Calculated properties

DFT (PBEsol) run on SSe4Sn5 (space group C2/m) finished: formation energy = -0.4 eV per atom
DFT (PBEsol) run on CoMoTi2 (space group Fm-3m) finished: formation energy = -0.3 eV per atom
r2SCAN meta-GGA run on NaSb2Te4 (space group P3m1) (remark: doubtful: it includes the strain energy of another functional's geometry) finished: formation energy = -0.1 eV per atom
SCAN run on La2O6SnSr (space group R-3) finished: formation energy = -3.1 eV per atom
HSE06 hybrid DFT run on Au2Pd3Sr (space group P6/mmm) (remark: doubtful: it includes the strain energy of another functional's geometry) finished: formation energy = -0.5 eV per atom
PET-OMat-S (machine-learned potential) run on AuPd2Te6 (space group P-31m) finished: formation energy = -0.3 eV per atom
HSE06 hybrid DFT run on Co2HfIn2Ir2Zr (space group P-4m2) (remark: doubtful: it includes the strain energy of another functional's geometry) finished: formation energy = -0.7 eV per atom
r2SCAN meta-GGA run on BaMgOSb2Sr2 (space group I4mm) finished: formation energy = -1.5 eV per atom
DFT-LDA run on Si2Sn (space group I4/mmm) (remark: doubtful: it includes the strain energy of another functional's geometry) finished: formation energy = 0.3 eV per atom
MACE-MPA-0 (machine-learned potential) run on NbO2PSr (space group P4/mmm) finished: formation energy = -2.0 eV per atom
DFT (PBEsol) run on F6PbPt (space group R-3m) finished: formation energy = -1.8 eV per atom
DFT (PBEsol) run on AlIn7Sb8 (space group Amm2) finished: formation energy = -0.1 eV per atom
MACE-MPA-0 (machine-learned potential) run on MnPd2Sc (space group P4/mmm) finished: formation energy = -0.6 eV per atom
r2SCAN-L run on BaCaCu8P4 (space group C2/m) (remark: doubtful: it includes the strain energy of another functional's geometry) finished: formation energy = -0.4 eV per atom
HSE06 hybrid DFT run on Ag3Mo4 (space group Fmmm) finished: formation energy = 0.6 eV per atom
DFT-LDA run on La2Rh (space group R-3m) (remark: doubtful: it includes the strain energy of another functional's geometry) finished: formation energy = -0.5 eV per atom
HSE06 hybrid DFT run on TiNi2Si6 (space group P-3m1) (remark: doubtful: it includes the strain energy of another functional's geometry) finished: formation energy = -0.3 eV per atom
DFT (PBEsol) run on Al3As3B5P5 (space group P3m1) finished: formation energy = -0.1 eV per atom
r2SCAN+rVV10 run on HgSnSeTe (space group Amm2) finished: formation energy = -0.2 eV per atom
rev-vdW-DF2 run on S4Te2Ti2V (space group P3m1) finished: formation energy = -1.0 eV per atom
optPBE-vdW run on Zn2SbV3O8 (space group R-3m) (remark: not the ground state) finished: formation energy = -2.0 eV per atom
LAK run on OSc2Si (space group R-3m) (remark: doubtful: it includes the strain energy of another functional's geometry) finished: formation energy = -1.7 eV per atom
LAK run on Cd3Zr (space group Pm-3m) finished: formation energy = -0.1 eV per atom
r2SCAN meta-GGA run on GeSb4Se7 (space group P-3m1) (remark: doubtful: it includes the strain energy of another functional's geometry) finished: formation energy = -0.2 eV per atom